Computed values

* Ba3CrN3 (space group P63/m), face: (0 0 1): DFT (r2SCAN) (001) surface energy (lowest-energy termination) 0.51 J/m², WF of the (001) termination with the lowest surface energy 2.36 eV
* stannite copper cadmium germanium sulfide, face: (0 0 1): DFT (r2SCAN) (001) surface energy (lowest-energy termination) 0.38 J/m²
* Ag₂BaSe₂ (space group I4/mmm), face: (0 0 1): r2SCAN+rVV10 (001) surface energy (lowest-energy termination) 0.71 J/m²
* Au₄Ta₃ (space group I4/mmm), face: (0 0 1): DFT (r2SCAN) (001) surface energy (lowest-energy termination) 1.16 J/m²
* Lu₇N₁₆Zr₈ (space group R3̄m), face: (0 0 1): DFT (r2SCAN) (001) surface energy (lowest-energy termination) 0.48 J/m², WF of the (001) termination with the lowest surface energy 6.43 eV
* Au₂Y (space group I4/mmm), face: (0 0 1): DFT (r2SCAN) (001) surface energy (lowest-energy termination) 1.34 J/m², WF of the (001) termination with the lowest surface energy 4.66 eV
* O₃RaTi (space group Pm3̄m), face: (0 0 1): r2SCAN+rVV10 (001) surface energy (lowest-energy termination) 0.59 J/m²
* C₂TaTi (space group R3̄m), face: (0 0 1): DFT (r2SCAN) (001) surface energy (lowest-energy termination) 3.20 J/m², WF of the (001) termination with the lowest surface energy 4.56 eV
* Al₅In₃O₁₂ (space group Ia3̄d): DFT (r2SCAN) (001) surface energy (lowest-energy termination) 1.43 J/m²
* N₈Y₂Zr₅ (space group R3̄m), face: (0 0 1): DFT (r2SCAN) (001) surface energy (lowest-energy termination) 0.63 J/m², WF of the (001) termination with the lowest surface energy 3.53 eV
* ZrIr (space group Pm-3m), face: (0 0 1), element: Ir: DFT (r2SCAN) (001) surface energy (lowest-energy termination) 1.86 J/m², WF of the (001) termination with the lowest surface energy 4.35 eV, percentage of Ir in a plan view of the (001) surface 50 %
* bismuth oxysulphide (space group I4/mmm), face: (0 0 1): r2SCAN+rVV10 (001) surface energy (lowest-energy termination) 0.64 J/m²
* Ba₂O₇Pa₂ (space group Fd3̄m), face: (0 0 1): DFT (r2SCAN) (001) surface energy (lowest-energy termination) 0.89 J/m²
* LiOs₄Ta₃ (space group I4/mmm), face: (0 0 1): DFT (r2SCAN) (001) surface energy (lowest-energy termination) 2.14 J/m², WF of the (001) termination with the lowest surface energy 3.19 eV
* Ag₃Al₂O₁₂V₃ (space group Ia3̄d), face: (0 0 1): DFT (r2SCAN) (001) surface energy (lowest-energy termination) 0.56 J/m²
* ClCs₂Ir₂P₂ (space group I4/mmm), face: (0 0 1): r2SCAN+rVV10 (001) surface energy (lowest-energy termination) 0.43 J/m²